Calculated properties

1. CaLaSnSbO₇ [Imma, #74]: r2SCAN G-modulus 93 GPa, Young's modulus (Y) 235 GPa
2. Mo₃Sn [P4/nmm, #129]: r2SCAN calculated energy band gap 0.00 eV
3. V₆Cu₇Al [C2/m, #12], (001) slab: RPBE RPBE molecular adsorption energy of CO₂ -0.17 eV
4. Cu₅MnSe₄ [Imma, #74], (100) slab: r2SCAN γ_surf 0.43 J/m^2